DFT results

Within PBEsol, cubic RbCdF3 in Pm-3m (+2.25% shear strain between [001] and [110]) is found to have an elastic strain energy of 0.445 meV per atom and a τ of 0.371 GPa.